Computed values

a single Ti adatom on monolayer WS2 by r2SCAN+rVV10 (remark: the adatom is metastable, as it's lower once it enters or rearranges the surface) -> distance to the closest S atom at the energetically most favorable site 2.38 angstrom, perpendicular height over the clean surface's highest atom, in the most favorable site 1.53 angstrom, Bader charge at the most stable site 1.03 e, abs(m_s) of the adatom from Hirshfeld partitioning, lowest-energy adsorption site 2.34 Bohr magnetons
Zr on 1L 1T-HfS2 (one adsorbed atom) by r2SCAN+rVV10 (remark: may depend on the cell and k-mesh) -> shortest distance to an S atom at the transition state of the lowest-barrier hop 2.39 angstrom, saddle-point height over the outermost atom of the clean surface, lowest-energy hopping path 1.01 angstrom, q_Bader(TS), lowest-barrier hop 1.41 e, abs(m_s) of the adatom from Hirshfeld partitioning, saddle point of the lowest-barrier hop 0.34 Bohr magnetons